We ran r²SCAN on Pt3CuGa in C2/c and found that its states at the Fermi level is 0.42 per eV per atom.